First-principles data

[DD-RSH-CAM with spin-orbit coupling] BaWS4 (space group P21/c): theoretical band gap = 3.21 eV